| Compound | Space group | System | Functional | E_strain [meV/atom] | Mean in-plane stress (negative in compression) [GPa] |
|---|---|---|---|---|---|
| Y2GeO5 | Cmc21 | +2% biaxial strain in the (001) plane, other dimensions held | SevenNet-l3i5 (machine-learned potential) | 7.545 | 4.084 |
| AlIn2BAs4 | Amm2, #38 | +2.25% biaxial strain parallel to (001), zero out-of-plane strain | r2SCAN0 | 12.07 | 3.601 |